First-principles data

tetragonal PbSbO2I (No. 107) by DFT-PBEsol -> atomic volume 20.8 Å³/atom